Computed values

a mean-field microkinetic model on rev-vdW-DF2 (worse than guessing on published processes) gives thermal ALD of CoSi on Co/Si-terminated CoSi(100) from Co(iPr-amd)2, then Si2Cl6, then H2 (doses: 10 Pa for 2 s then 100 Pa for 10 s then 100 Pa for 10 s, with 5 s purges, iPr-amd: N,N'-diisopropylacetamidinate) (remark: this model missed its lab check; growth from the precursor alone may be false; the precursor already loosens a ligand as it lands; the model has no sink for the precursor's carbon, so any that stays limits growth; self-limited growth, off the film's composition, with solid Si3N4 favoured; growth that counts as self-limited may still rise with the dose) a net Co atom uptake per ALD cycle at 200 °C of 2.8 atoms/nm² and a net Si atom uptake per ALD cycle at 200 °C of 1.1 atoms/nm².
a mean-field microkinetic model on r2SCAN+rVV10//rev-vdW-DF2 (worse than guessing on published processes) predicts that thermal ALD of CoSi2 on Co/Si-terminated CoSi2(110) from Co(iPr-amd)2, then Si3H8 (doses: 10 Pa for 2 s then 100 Pa for 10 s, with 5 s purges, iPr-amd: N,N'-diisopropylacetamidinate) (remark: this model missed its lab check; the precursor already loosens a ligand as it lands; the model has no sink for the precursor's carbon, so any that stays limits growth; the precursor may be bound too weakly, as this method favours another spin; no growth of CoSi2, with solid Si3N4 favoured; that may be false, as this functional puts deposition too far uphill) has a net Co atom uptake per ALD cycle at 300 °C of 0.00 atoms/nm², a net Si atom uptake per ALD cycle at 300 °C of 0.00 atoms/nm², a net Co atom uptake per ALD cycle at 400 °C of 0.00 atoms/nm² and a net Si atom uptake per ALD cycle at 400 °C of 0.00 atoms/nm².